First-principles data

r2SCAN+rVV10 predicts that PtNbSe4 [#8] has an average Pt Bader charge of 0.02 e, an average Nb Bader charge of 1.66 e and an average Se Bader charge of -0.42 e.
DFT (r2SCAN) gives Ru4NiV3 [#139] an average V Bader charge of 1.16 e, an average Ni Bader charge of -0.11 e and an average Ru Bader charge of -0.84 e.
r2SCAN+U gives V2Cu2BaO8 [#2] an average Ba Bader charge of 1.68 e, an average Cu Bader charge of 1.28 e, an average V Bader charge of 2.25 e and an average O Bader charge of -1.09 e.
r2SCAN+rVV10 gives ScHgTlCl6 [#163] an average Tl Bader charge of 0.80 e, an average Hg Bader charge of 0.98 e, an average Sc Bader charge of 2.03 e and an average Cl Bader charge of -0.63 e.
r2SCAN+rVV10 gives Sb2Te2S [#62] an average Sb Bader charge of 0.80 e, an average Te Bader charge of -0.38 e and an average S Bader charge of -0.85 e.
DFT (r2SCAN) predicts that CuNa2CsO2 [#58] has an average Cs Bader charge of 0.73 e, an average Na Bader charge of 0.85 e, an average Cu Bader charge of 0.32 e and an average O Bader charge of -1.37 e.
r2SCAN+rVV10 gives C18H13N5 [#2] an average C Bader charge of 0.30 e, an average H Bader charge of 0.07 e and an average N Bader charge of -1.24 e.
DFT (r2SCAN) gives Gd2Te4O11 [#15] an average Gd Bader charge of 2.27 e, an average Te Bader charge of 2.35 e and an average O Bader charge of -1.27 e.
DFT (r2SCAN) gives Bi2Pt7PdSb2 [#139] an average Pd Bader charge of 0.18 e, an average Pt Bader charge of -0.46 e, an average Bi Bader charge of 0.68 e and an average Sb Bader charge of 0.82 e.
DFT (r2SCAN) gives AgRu4Y5 [#123] an average Y Bader charge of 1.51 e, an average Ru Bader charge of -1.61 e and an average Ag Bader charge of -1.11 e.
DFT (r2SCAN) predicts that ZnRh6V5 [#71] has an average V Bader charge of 1.09 e, an average Rh Bader charge of -0.96 e and an average Zn Bader charge of 0.30 e.
DFT (r2SCAN) gives MnZr5Sb3 [#189] an average Zr Bader charge of 1.08 e, an average Mn Bader charge of -0.76 e and an average Sb Bader charge of -1.54 e.